According to r²SCAN, CrVBO5 (C2/c) has a shear modulus of 139 GPa and a Young's modulus of 349 GPa.
According to r²SCAN, MgIrO4 (Pnc2) has a shear modulus of 89 GPa and a Young's modulus of 226 GPa.
At the r²SCAN level, monoclinic Nb6Mn6BeSi3As2 (P21/m) shows a shear modulus of 111 GPa and a Young's modulus of 273 GPa.
At the LDA level, trigonal MnFeN (P31m) shows a shear modulus of 77 GPa and a Young's modulus of 196 GPa.
At the r2SCAN+rVV10 level, monoclinic Ca2SnS4 (P2/m) shows a shear modulus of 32 GPa and a Young's modulus of 82 GPa.
At the r2SCAN+U level, YCu2O4 (C2/c) shows a shear modulus of 72 GPa and a Young's modulus of 191 GPa.
At the r2SCAN+U level, orthorhombic CrMo2BO6 (Pnma) shows a shear modulus of 84 GPa and a Young's modulus of 220 GPa.
According to r2SCAN+U, hexagonal Li2CuFeRh4O9 (P-6m2) has a shear modulus of 54 GPa and a Young's modulus of 145 GPa.
At the r2SCAN+U level, rhombohedral MnTcO3 (R-3) shows a shear modulus of 61 GPa and a Young's modulus of 162 GPa.
According to r²SCAN, tetragonal Li2MgNiO4 (I4/mmm) has a shear modulus of 94.1 GPa and a Young's modulus of 232 GPa.
According to r²SCAN, trigonal HfZrCo4Si2 (P3m1) has a shear modulus of 125 GPa and a Young's modulus of 314 GPa.
At the r²SCAN level, orthorhombic Mg3HgO4 (Pmn21) shows a shear modulus of 38 GPa and a Young's modulus of 103 GPa.
At the r²SCAN level, rhombohedral barium zirconium borate (R-3) shows a shear modulus of 41 GPa and a Young's modulus of 108 GPa.
At the r2SCAN+U level, monoclinic VMoSiO5 (C2/c) shows a shear modulus of 87 GPa and a Young's modulus of 224 GPa.
At the r²SCAN level, monoclinic MnPdPt (Pm) shows a shear modulus of 71 GPa and a Young's modulus of 188 GPa.
At the r²SCAN level, rhombohedral V3Tc3MnRu (R-3m) shows a shear modulus of 132 GPa and a Young's modulus of 338 GPa.